DFT results

Sc2WB6 (P6/mmm) by Boltzmann transport with scattering in proportion to the density of states (r2SCAN's bands fitted to HSE06's, with spin-orbit coupling) => Seebeck coefficient without doping at 600 K, with scattering in proportion to the density of states 8 μV/K, Seebeck coefficient with 10²⁰ electrons per cm³ at 600 K, with scattering in proportion to the density of states 8 μV/K, Seebeck coefficient with 10²⁰ holes per cm³ at 600 K, with scattering in proportion to the density of states 8 μV/K